| Compound | Symmetry | System | Theory | Remark | Result |
|---|---|---|---|---|---|
| Ta<sub>2</sub>Pt<sub>3</sub>Se<sub>8</sub> (tantalum platinum selenide) | Pbam | platinum-on-tantalum antisite defect, in the growth that favours it most | r2SCAN with HSE06 band edges | - | formation energy with Fermi level at valence band top (charge -3) 6.06 eV |
| Sr2CaP2 | Ibam | interstitial Sr, in the growth that favours it most | r2SCAN+rVV10 with HSE06 band edges | further charges may be stable | formation energy with Fermi level at valence band top (charge +2) -0.29 eV; formation energy with Fermi level at valence band top (charge 0) 2.92 eV |